The neutral Nb vacancy (Vac_Nb) (site 2 of 3) in niobium tungsten vanadium carbide Nb3WVC5 (space group R3m) (40-atom supercell, elemental reference states) was studied in DFT-PBEsol (remark: doubtful), where its defect formation energy equals 4.76 eV.
Ca3ZnAl3Sn2 (space group P31m) was studied in DFT-PBEsol, where its cell parameter a equals 7.257 Å and its length of lattice vector c equals 4.469 Å.